crystal, symmetry, system, theory, specific surface energy [J m⁻²]
Ag3AsS4, I-42m, "(100) surface, 5.6 Å film", PET-OMat-S+D3(BJ) (machine-learned potential), 0.52